Compound & Space group & Functional & Result \\
\hline
orthorhombic B1 Ca1 Ga1 O4 & Ccc2 & r2SCAN & largest longitudinal e 0.27 C/m²; largest longitudinal d 4.4 pC/N; largest shear d 7.9 pC/N; size of hydrostatic d 3.2 pC/N; largest longitudinal g 75.8 mV m/N; largest thickness coupling k2 1.1 % \\
potarite (PdHg) & - & r2SCAN & rms displacement at 298 K (Pd, c) 0.101 Å; rms displacement at 298 K (Pd, perpendicular to c) 0.102 Å; rms displacement at 298 K (Hg, c) 0.096 Å; rms displacement at 298 K (Hg, perpendicular to c) 0.090 Å \\